First-principles data

With ωB97M-V//ωB97X-D3(BJ), we obtain for the gas-phase DI channel e⁻ + SbH2(NH2) → 2e⁻ + SbH(NH2)⁺ + H (remark: not checked against measurements) a thermochemical threshold energy at 0 K of 9.93 eV.
With r²SCAN+rVV10, we obtain for a free-standing (001) film of 8 cation layers cut from polar orthorhombic (Pca21) ZrO2 (polar axis c, with 2 H2O taken up on each face per 27 Å² cell, faces named by its polarization as cut) (remark: this method missed its lab check; the film left that phase as it relaxed, and what it became depends on the search; rough, as the bare film leaves this phase) an energy change from the bare film (per H2O taken up, negative if favorable) of -1.588 eV.
Calculations on the reaction HfCp2Me2 → Hf(C5H5)2Me* + Me* (HfCp2Me2 = bis(cyclopentadienyl)dimethylhafnium) at a full inhibitor layer of butanal (bound by butanal → C4H7O* + ½ H2; 4.0 per nm²) on bare W(110) (1.48 nm² cell, gas at 10 Pa) with transition-state theory on optB88-vdW//r²SCAN+rVV10 (remark: not checked against measurements; a product has no bond to the surface, and might desorb; from a constrained structure, not a true saddle; other bonds change too; the inhibitors move aside, over an unknown barrier; the top may be a constrained point on the way into the layer; with estimated vibrations) yield a log10 of the net rate per site in s⁻¹, ignoring competing reactions (150 °C) of 0.9, a log10 of the net rate per site in s⁻¹, ignoring competing reactions (250 °C) of 0.3 and a log10 of the net rate per site in s⁻¹, ignoring competing reactions (350 °C) of -1.5.
Calculations on the gas-phase reaction GeH3(iBu) → GeH4 + Me2C=CH2 with PBE0-D3(BJ) (remark: not checked against measurements) yield a reaction enthalpy at 298 K of 97.9 kJ/mol and a reaction entropy at 298 K and 1 bar of 135 J/(mol K).
Calculations on the Al(CH3)2Cl···HCOOH precursor complex on the gas-phase protolysis pathway to Al(HCOO)(CH3)Cl + CH4 (singlet) with ωB97M-V//ωB97X-D3(BJ) (remark: not checked against measurements) yield an enthalpy at 298 K relative to the separated reactants of -111.6 kJ/mol.
With PBE0-D3(BJ), we obtain for the gas-phase reaction Se(OiPr)2 + NH3 → Se(NH2)(OiPr) + iPrOH (remark: not checked against measurements) a reaction enthalpy at 298 K of -5.1 kJ/mol and a reaction entropy at 298 K and 1 bar of 41 J/(mol K).
With ωB97M-V/C-PCM//B3LYP-D4, we obtain for the process H2O + SiH(SiH3)2(OSiH3) → Si(OH)(SiH3)2(OSiH3) + H2 in the aqueous phase (undissociated molecules at 1 mol/L in pure water, no explicit solvent) (remark: checked against only a few measurements) a Gibbs energy of reaction at 25 °C of -81.1 kJ/mol.
Calculations on the Ge_Zn defect in wurtzite ZnO (P63mc, No. 186) (charge +2, no free-carrier scattering, 1e20 defects/cm³) with r²SCAN + T-matrix and Boltzmann transport (remark: this method missed its lab check on dopants that give free carriers; the longest shear waves are probably too slow) yield a mean phonon-defect scattering rate from the mass change alone (0.5 THz) of 0.00015 ns⁻¹ and a mean phonon-defect scattering rate from the mass change alone (1 THz) of 0.0024 ns⁻¹.
With r²SCAN-D4//ωB97X-D3(BJ), we obtain for the gas-phase oxidative addition WCp2 + HCl → WHCp2Cl (remark: the same calculation in ωB97M-V missed its lab check on transition metals' reaction enthalpies; strong spin-orbit coupling is left out) a reaction enthalpy at 298 K of -224.0 kJ/mol.
With binary-encounter-Bethe (BEB) theory on Hartree-Fock orbitals with an ωB97M-V threshold, we obtain for gaseous SI2 (name: sulfur diiodide) (remark: not checked against measurements) a peak total electron-impact ionization cross section of 13.8 Å² and an electron energy at the peak of the ionization cross section of 56 eV.
With a mean-field microkinetic model on optB88-vdW//rev-vdW-DF2 (worse than guessing on published processes), we obtain for thermal ALD of Ni2Si on Ni-terminated δ-Ni2Si(100) (axes b < a < c) from NiCp2, then SiH2I2 (doses: 10 Pa for 2 s then 100 Pa for 10 s, with 5 s purges) (remark: this model missed its lab check; the model has no sink for the precursor's carbon, so any that stays limits growth; some by-products' volatility is assumed; saturation is unsure, as dense layers rebuild the surface; self-limited growth, off the film's composition, with solid C favoured) a net Ni growth per cycle (300 °C) of 0.32 atoms/nm² and a net Si growth per cycle (300 °C) of 0.64 atoms/nm².
Calculations on the gas-phase abstraction CuI + SiH3 → Cu + SiH3I with transition-state theory with Eckart tunneling on CCSD(T)//ωB97X-D3(BJ) (remark: not checked against measurements; overstated, as the saddle lies below the reactants; its basis overbinds saddles with such heavy atoms, so the barrier is probably too low) yield a log10 of the rate constant in cm³ molecule⁻¹ s⁻¹ (100 °C, high-pressure limit) of -9.4, a log10 of the rate constant in cm³ molecule⁻¹ s⁻¹ (200 °C, high-pressure limit) of -9.4, a log10 of the rate constant in cm³ molecule⁻¹ s⁻¹ (300 °C, high-pressure limit) of -9.5 and a log10 of the rate constant in cm³ molecule⁻¹ s⁻¹ (400 °C, high-pressure limit) of -9.8.
Calculations on the (11-20)-oriented 180° domain wall in ZnS with the wurtzite structure (the armchair inversion boundary, at +2% biaxial strain across the polar axis) with HSE06 on r²SCAN+rVV10 geometries (remark: not checked against measurements) yield a wall energy of 135.2 mJ/m² and a barrier for the whole wall to move one step of 114.1 mJ/m².
Calculations on the P_Al defect in 2H-AlN (charge -3, spin 1/2, about C1 symmetry, nucleus: P with 1 N at 1.81 Å and 3 Al at 2.43 to 2.55 Å, part of the defect and with the most spin) with r²SCAN on HSE06 geometries (remark: this charge is never the stable one) yield a net spin on the atom (in its Voronoi cell) of 0.503 electrons.
With r²SCAN ΔSCF, we obtain for the Pt_Ga defect in InGaZnO4 (P2/m, No. 10) (Ga and Zn ordered in rows, charge +1, atom: Ga with 5 O at 1.89 to 2.19 Å, 3.2 Å from the defect) (remark: such values missed their lab check, which had only other elements) a core-level Ga 2p binding-energy shift (relative to the perfect crystal) of 0.60 eV, an initial-state part of the Ga 2p shift (relative to the perfect crystal) of 0.67 eV and a final-state (screening) part of the Ga 2p shift (relative to the perfect crystal) of -0.07 eV.
Calculations on the H-transfer step from adsorbed CH3CH2CH2 to the Ir(111) surface, CH3CH2CH2* → CH3CH2CH* + H* with harmonic transition-state theory on rev-vdW-DF2 (remark: this method missed its lab check on barriers) yield a log10 of the forward rate constant in s⁻¹ (200 °C) of 10.9, a log10 of the forward rate constant in s⁻¹ (300 °C) of 11.3, a log10 of the forward rate constant in s⁻¹ (400 °C) of 11.5 and a log10 of the backward rate constant in s⁻¹ (300 °C, per site at unit coverages) of 8.5.